DFT results

| Formula | Space group | Case | Method | Formation energy [eV] |
|---|---|---|---|---|
| orthorhombic aluminum tin oxide (Al$_{2}$SnO$_{5}$) | Cmcm, #63 | neutral oxygen vacancy defect (Vac$_\text{O}$) (next to 2 Al and 1 Sn), 48-atom cell, from the pure elements | r2SCAN | 4.04 |